Task: estimate the transition-state theory on r2SCAN+rVV10 result for tris(acetylacetonato)ruthenium adsorbed on a full inhibitor layer of (dimethylamino)trimethylsilane (bound by SiMe3(NMe2) + H* → SiC3H9* + C2H7N; 0.7 per nm²) on methylated a-SiO$_2$ representing SiOCH, with surface densities of 2.8 nm⁻² for Si-CH$_3$ and 1.4 nm⁻² for OH (surface cell area 1.45 nm²) (remark: not checked against measurements; crowded by its periodic images; one patch of a glass that a learned potential made; the slab may have a lower form; with estimated vibrations).
Answer: k$_B$ T² d ln k$_{des}$/dT for molecular desorption at 250 °C 1.00 eV, log10(ν$_{des}$ / s⁻¹) for desorption of the intact molecule at 250 °C 19.3, log10 k$_{des}$ (k$_{des}$ in s⁻¹) for desorption of the intact molecule at 150 °C 7.3, log10 k$_{des}$ (k$_{des}$ in s⁻¹) for desorption of the intact molecule at 250 °C 9.6 and log10 k$_{des}$ (k$_{des}$ in s⁻¹) for desorption of the intact molecule at 350 °C 11.2